Simulation summary

At the r²SCAN with semicore states level, an O atom (bonded to 1 In and 1 Ga at 1.80 to 2.01 Å) in amorphous InGaZnO4 of low density (5.53 g/cm³) (defect-free, quenched sample 4) (remark: such values missed their lab check; a learned potential made the glass) shows an oxygen-17 quadrupolar coupling C_Q of 5.59 MHz.